Simulation summary

| formula | symmetry | case | method | result |
|---|---|---|---|---|
| ordered Sc₀.₁₂₅Al₀.₈₇₅N | Cm, #8 | Be substitutional on Al, ordered alloy, Wyckoff position 2a, coordinated by 4 N at an average distance of 1.91 Å | r2SCAN | distance between Be and its nearest neighbor N in the +1 charge state 1.76 angstrom; displacement of Be from the lattice site in charge state +1 0.35 angstrom; distance between Be and its nearest neighbor N in the 0 charge state 1.69 angstrom; displacement of Be from the lattice site in charge state 0 0.57 angstrom |
| alpha-Si₃N₄ | - | Be substitutional on Si, Wyckoff position 6c, coordinated by 4 N at an average distance of 1.73 Å | r2SCAN | distance between Be and its nearest neighbor N in the 0 charge state 1.70 angstrom; displacement of Be from the lattice site in charge state 0 0.02 angstrom; distance between Be and its nearest neighbor N in the -1 charge state 1.71 angstrom; displacement of Be from the lattice site in charge state -1 0.05 angstrom; distance between Be and its nearest neighbor N in the -2 charge state 1.72 angstrom; displacement of Be from the lattice site in charge state -2 0.01 angstrom |
| Al₇BN₈ | Cm, #8 | Be substitutional on B, ordered alloy | HSE06 | distance between Be and its nearest neighbor N in the 0 charge state 1.69 angstrom; displacement of Be from the lattice site in charge state 0 0.44 angstrom; distance between Be and its nearest neighbor N in the -1 charge state 1.78 angstrom; displacement of Be from the lattice site in charge state -1 0.01 angstrom |
| InAl7N8 | Cm | Be on Al's site, an ordered alloy, on the 4b site with 4 N neighbours at a mean 1.89 Å | r2SCAN | distance between Be and its nearest neighbor N in the 0 charge state 1.67 angstrom; displacement of Be from the lattice site in charge state 0 0.43 angstrom; distance between Be and its nearest neighbor N in the -1 charge state 1.77 angstrom; displacement of Be from the lattice site in charge state -1 0.04 angstrom |